Computed values

Within r2SCAN, a primary Al recoil in AlN (P63mc, no. 186) (wurtzite, PKA bonded to 4 N, 192-atom supercell at 0 K, recoil along [-0.52 1 -0.48 0.13], 41° from the nearest bond direction, impact parameter 0.4 Å to the Al atom 3.1 Å ahead, single trajectory at 61.6 eV recoil energy) (remark: not checked against measurements) is found to have a potential energy over the perfect crystal's (at the trajectory's highest frame) of 47.26 eV.